{"formula": "reaction Si3H8* → SiH3SiH2* + SiH3* on Ru/Si-terminated CsCl-type RuSi(110) precovered with 6.2 CO per nm²", "case": "0.97 nm² of surface per periodic cell", "xc": "r2SCAN+rVV10//rev-vdW-DF2", "remark": "the same calculation in rev-vdW-DF2 missed its lab check on clean surfaces' barriers; the barrier may be too high, as the path starts above the reactants' lowest state; the saddle has no imaginary mode on a rigid slab; the surface itself rearranges; the clean surface was searched harder than the layer", "energy of the transition state less that on the clean surface, both relative to the gas [eV]": 2.51}
{"formula": "the reaction Co(CH2CHCH2)(CO)3* → Co(CH2CHCH2)(CO)2* + CO* on Co/Si-terminated CoSi(100) precovered with 2.6 N(CH3)2 per nm²", "case": "1.56 nm² cell", "xc": "optB88-vdW//rev-vdW-DF2", "remark": "the same calculation in rev-vdW-DF2 missed its lab check on clean surfaces' barriers; the clean surface's value is doubtful", "energy of the transition state less that on the clean surface, both relative to the gas [eV]": 0.17}
{"formula": "surface reaction RhH(CO)4_ads → Rh(CO)4_ads + H_ads on Rh(111) with 9.9 × 10¹⁴ cm⁻² of preadsorbed H", "case": "1.01 nm² of surface per periodic cell", "xc": "RPBE//rev-vdW-DF2", "remark": "the clean surface's value is doubtful", "energy of the transition state less that on the clean surface, both relative to the gas [eV]": 0.36}
{"formula": "the reaction Ru(dmbd)(CO)3* → Ru(CH3C(CH2)C(CH2)CH2)(CO)3* + H* on Ru(10-15) precovered with 5.9 NH per nm²", "case": "1.69 nm² cell, dmbd: 2,3-dimethylbutadiene", "xc": "RPBE//rev-vdW-DF2", "remark": "the barrier may be far too high, as the path may not begin at the reactant's lowest pose; the layer rearranges into a higher form than its reference, and a lower one may exist; the search may have missed a lower arrangement of the layer; the clean surface was searched harder than the layer; further bonds break past the saddle", "energy of the transition state less that on the clean surface, both relative to the gas [eV]": 1.49}
{"formula": "reaction Ti(N(CH3)2)2Cl2* → Ti(CH3NCH2)(N(CH3)2)Cl2* + H* on Si-terminated C54-TiSi2(111) precovered with 7.3 CH3 per nm²", "case": "1.36 nm² of surface per periodic cell", "xc": "optB88-vdW//rev-vdW-DF2", "remark": "the same calculation in rev-vdW-DF2 missed its lab check on clean surfaces' barriers; the layer has a lower arrangement that the search missed; the surface itself rearranges; counts from the reactant's rearranged layer; may include a further rebuilding of the surface; it binds differently on the clean surface", "energy of the transition state less that on the clean surface, both relative to the gas [eV]": 1.38}
{"formula": "reaction Ir(acac)3* → Ir(CH3C(O)CC(CH3)O)(acac)2* + H* on Ir(211) precovered with 4.4 Al per nm²", "case": "1.82 nm² cell, acac: acetylacetonate", "xc": "rev-vdW-DF2", "remark": "this method missed its lab check on clean surfaces' barriers; the clean surface was searched harder than the layer", "energy of the transition state less that on the clean surface, both relative to the gas [eV]": -0.07}
{"formula": "the reaction Cu(P(CH3)3)(acac)* → Cu(CH3C(O)CHC(CH2)O)(P(CH3)3)* + H* on Al-terminated θ-CuAl2(001) precovered with 5.5 C2H5 per nm²", "case": "1.83 nm² cell, acac: acetylacetonate", "xc": "r2SCAN+rVV10//rev-vdW-DF2", "remark": "the same calculation in rev-vdW-DF2 missed its lab check on clean surfaces' barriers; the surface itself rearranges; the layer rearranges into a higher form than its reference, and a lower one may exist; it binds differently on the clean surface", "energy of the transition state less that on the clean surface, both relative to the gas [eV]": 2.38}
{"formula": "surface reaction SiH3CH3* → CH3* + SiH3* over Si-terminated tetragonal MoSi2(112) pre-covered by 1.8 adsorbed C6H6 per square nanometre", "case": "1.65 nm² of surface per periodic cell", "xc": "RPBE//rev-vdW-DF2", "remark": "the clean surface was searched harder than the layer; the clean surface's cell may differ in width", "energy of the transition state less that on the clean surface, both relative to the gas [eV]": 0.47}
{"formula": "(CH3)3CN ligand loss, Mo((CH3)3CN)2(N(CH3)2)2(ads) → Mo((CH3)3CN)(N(CH3)2)2(ads) + (CH3)3CN(ads), on Mo(321) with 5.4 Si atoms/nm² preadsorbed", "case": "1.67 nm² of surface per periodic cell", "xc": "optB88-vdW//rev-vdW-DF2", "remark": "the same calculation in rev-vdW-DF2 missed its lab check on clean surfaces' barriers; the clean surface's value is doubtful", "energy of the transition state less that on the clean surface, both relative to the gas [eV]": 2.26}
{"formula": "reaction Ni(acac)2* → Ni(acac)* + acac* on Al/Ni-terminated NiAl(110) precovered with 4.9 C2H5 per nm²", "case": "1.64 nm² cell, acac: acetylacetonate", "xc": "RPBE//rev-vdW-DF2", "remark": "the layer rearranges into a higher form than its reference, and a lower one may exist; getting through the layer probably has a higher barrier; DFT didn't follow the whole path; it binds differently on the clean surface; the clean surface's value is doubtful", "energy of the transition state less that on the clean surface, both relative to the gas [eV]": 2.47}
{"formula": "surface reaction Pt(CH3)2(CO)2* → Pt(CH2)(CH3)(CO)2* + H* over PtSi(011), Si-terminated, axes b < a < c, with a preadsorbed Cl density of 5.7 per nm²", "case": "1.58 nm² of surface per periodic cell", "xc": "r2SCAN+rVV10//rev-vdW-DF2", "remark": "the same calculation in rev-vdW-DF2 missed its lab check on clean surfaces' barriers; the surface itself rearranges; it binds differently on the clean surface", "energy of the transition state less that on the clean surface, both relative to the gas [eV]": 2.27}
{"formula": "dissociation of Si3H8* into SiH3SiHSiH3* and H* on the Si-terminated TaSi2(10-12) surface precovered with 11.8 Si atoms/nm²", "case": "1.53 nm² of surface per periodic cell", "xc": "rev-vdW-DF2", "remark": "this method missed its lab check on clean surfaces' barriers; it binds differently on the clean surface", "energy of the transition state less that on the clean surface, both relative to the gas [eV]": 0.68}
{"formula": "reaction Ru(C6H6)(chd)* → Ru(chd)* + C6H6* on Al-terminated RuAl(100) precovered with 22.3 Ru per nm²", "case": "1.61 nm² cell, chd: 1,3-cyclohexadiene", "xc": "r2SCAN+rVV10//rev-vdW-DF2", "remark": "the same calculation in rev-vdW-DF2 missed its lab check on clean surfaces' barriers; the saddle has no imaginary mode on a rigid slab; the program warned about an electronic state; the search may have missed a lower arrangement of the layer; an earlier saddle may be higher; it binds differently on the clean surface; the clean surface's value is doubtful", "energy of the transition state less that on the clean surface, both relative to the gas [eV]": -7.78}
{"formula": "reaction Si3H8* → SiH3SiH2SiH2* + H* on Si-terminated CoSi2(111) precovered with 2.7 Me-amd per nm²", "case": "1.49 nm² cell, Me-amd: N,N'-dimethylacetamidinate", "xc": "RPBE//rev-vdW-DF2", "remark": "the layer has a lower arrangement that the search missed; the clean surface's cell may differ in width; the clean surface's value is doubtful", "energy of the transition state less that on the clean surface, both relative to the gas [eV]": 1.47}
{"formula": "reaction ScCp3* → Sc(cyclo[CCHCHCHCH])Cp2* + H* on Al/Sc-terminated Al3Sc(111) precovered with 3.4 C2H5 per nm²", "case": "2.03 nm² of surface per periodic cell", "xc": "rev-vdW-DF2", "remark": "this method missed its lab check on clean surfaces' barriers; the surface itself rearranges; the layer rearranges into a higher form than its reference, and a lower one may exist", "energy of the transition state less that on the clean surface, both relative to the gas [eV]": 0.50}
{"formula": "reaction Si3H8* → SiH3SiH2SiH2* + H* on Si-terminated MnP-type RhSi(011) (axes b < a < c) precovered with 4.4 CH2CHCH2 per nm²", "case": "1.58 nm² of surface per periodic cell", "xc": "RPBE//rev-vdW-DF2", "remark": "the layer rearranges into a higher form than its reference, and a lower one may exist; the clean surface was searched harder than the layer; it binds differently on the clean surface", "energy of the transition state less that on the clean surface, both relative to the gas [eV]": 2.53}
{"formula": "the reaction Si3H8* + Br* → SiH3SiH2SiH2* + HBr* on Si-terminated tetragonal WSi2(112) precovered with 6.4 Br per nm²", "case": "1.24 nm² cell", "xc": "optB88-vdW//rev-vdW-DF2", "remark": "the same calculation in rev-vdW-DF2 missed its lab check on clean surfaces' barriers; the layer has a lower arrangement that the search missed; the barrier may be too high, as the path starts above the reactants' lowest state; the surface itself rearranges; the layer rearranges into a higher form than its reference, and a lower one may exist", "energy of the transition state less that on the clean surface, both relative to the gas [eV]": 1.58}
{"formula": "reaction Ni(CH2CHCH2)(Cp)* → Ni(CH2CHCH)(Cp)* + H* on Ni-terminated δ-Ni2Si(100) (axes b < a < c) precovered with 2.9 N(CH3)2 per nm²", "case": "1.05 nm² of surface per periodic cell", "xc": "optB88-vdW//rev-vdW-DF2", "remark": "the same calculation in rev-vdW-DF2 missed its lab check on clean surfaces' barriers; the surface itself rearranges; the layer rearranges into a higher form than its reference, and a lower one may exist; it binds differently on the clean surface", "energy of the transition state less that on the clean surface, both relative to the gas [eV]": 2.08}
{"formula": "the reaction Ti(CH3)Cl3* + H* → TiCl3* + CH4* on Al-terminated Al3Ti(110) precovered with 17.1 H per nm²", "case": "1.4 nm² cell", "xc": "optB88-vdW//rev-vdW-DF2", "remark": "the same calculation in rev-vdW-DF2 missed its lab check on clean surfaces' barriers; the layer rearranges into a higher form than its reference, and a lower one may exist; the search may have missed a lower arrangement of the layer; it binds differently on the clean surface", "energy of the transition state less that on the clean surface, both relative to the gas [eV]": 0.93}
{"formula": "Si2H6(ads) → SiH3SiH2(ads) + H(ads) on Mo3Si(110) (Si termination, F precoverage 17.7 nm⁻²)", "case": "1.35 nm² of surface per periodic cell", "xc": "r2SCAN+rVV10//rev-vdW-DF2", "remark": "the same calculation in rev-vdW-DF2 missed its lab check on clean surfaces' barriers; the surface itself rearranges; the layer rearranges into a higher form than its reference, and a lower one may exist; it binds differently on the clean surface", "energy of the transition state less that on the clean surface, both relative to the gas [eV]": 3.92}
{"formula": "the reaction Al(C2H5)3* → Al(C2H5)2* + C2H5* on Al/Rh-terminated RhAl(110) precovered with 9.9 F per nm²", "case": "1.01 nm² cell", "xc": "r2SCAN+rVV10//rev-vdW-DF2", "remark": "the same calculation in rev-vdW-DF2 missed its lab check on clean surfaces' barriers; the layer has a lower arrangement that the search missed; the surface itself rearranges; counts from the reactant's rearranged layer; the top may be too high, as its layer is in a higher form than the reactant's; the search may have missed a lower arrangement of the layer; may include a further rebuilding of the surface; it binds differently on the clean surface", "energy of the transition state less that on the clean surface, both relative to the gas [eV]": -0.62}
{"formula": "the reaction Al(CH3)2Cl* → Al(CH3)2* + Cl* on Al-terminated γ-TiAl(110) precovered with 6.6 I per nm²", "case": "1.37 nm² cell", "xc": "optB88-vdW//rev-vdW-DF2", "remark": "the same calculation in rev-vdW-DF2 missed its lab check on clean surfaces' barriers; the surface itself rearranges; the layer rearranges into a higher form than its reference, and a lower one may exist; may include a further rebuilding of the surface; it binds differently on the clean surface", "energy of the transition state less that on the clean surface, both relative to the gas [eV]": 0.79}
{"formula": "the reaction Ni(CH2CHCH2)(Cp)* → Ni(CH2CCH2)(Cp)* + H* on Si-terminated NiSi2(111) precovered with 5.2 CH2CHCH2 per nm²", "case": "1.15 nm² cell", "xc": "r2SCAN+rVV10//rev-vdW-DF2", "remark": "the same calculation in rev-vdW-DF2 missed its lab check on clean surfaces' barriers; the layer has a lower arrangement that the search missed; the surface itself rearranges; counts from the reactant's rearranged layer; the top may be too high, as its layer is in a higher form than the reactant's; the search may have missed a lower arrangement of the layer; it binds differently on the clean surface; the clean surface's value is doubtful", "energy of the transition state less that on the clean surface, both relative to the gas [eV]": 2.68}